Simulation summary

We ran PBE+D3 on Na₂BrCl(110) surface in P4/mmm, #123 (8.7 Å thick layer) and found that its calculated E_g is 4.68 eV. When NiPt₃GeSi₃ in Pm, #6 is calculated with RPBE, the calculated E_g is 0.00 eV. When Sc₆AlInN₈ in Pmm2, #25 is calculated with HSE, the calculated E_g is 1.46 eV. When a 2D slab of Hf₂SnO₆ is calculated with HSE06@PBE, the calculated E_g is 5.23 eV. We ran r2SCAN+rVV10 on Pb3S2Se in I4/mmm and found that its calculated E_g is 0.54 eV. We ran GGA-PBE on Na₂Au₃(100) surface in Immm, #71 (9.5 Å thick layer) and found that its calculated E_g is 0.00 eV. We ran PBE0@PBE on BaHgO₂(11-20) surface in R-3m, #166 (8.4 Å thick layer) and found that its calculated E_g is 4.38 eV. When the (100) surface of K2Na3Cl5 in I4/mmm (6.3 Å film) is calculated with r2SCAN0+D4, the calculated E_g is 6.48 eV. When TiHf₂NbC₄(010) surface in C2/m, #12 (7.9 Å thick layer) is calculated with GGA-PBEsol, the calculated E_g is 0.00 eV. When NbMo₂(0001) surface in P-3m1, #164 (14.0 Å thick layer) is calculated with rVV10, the calculated E_g is 0.00 eV. In experiments on ZnSe (P63mc), the band gap is 2.8 eV (wurtzite, 0 K, direct). We ran HSE06@PBE on wurtzite zinc selenide and found that its calculated E_g is 2.15 eV. When InGa2PAs2 in Cm is calculated with rSCAN, the calculated E_g is 0.94 eV. We ran GGA-PBE on Rb₂Se₃ in Cmc2₁, #36 and found that its calculated E_g is 0.69 eV. We ran r2SCANh on Mg₃ZnO₄(110) surface in P4/mmm, #123 (10.6 Å thick layer) and found that its calculated E_g is 3.92 eV. When Al₃InP₂Sb₂(010) surface in Cm, #8 (6.3 Å thick layer) is calculated with HSEsol, the calculated E_g is 0.91 eV. We ran r²SCAN on the (110) surface of Nb4TiN5 in I4/mmm (4.4 Å film) and found that its calculated E_g is 0.00 eV.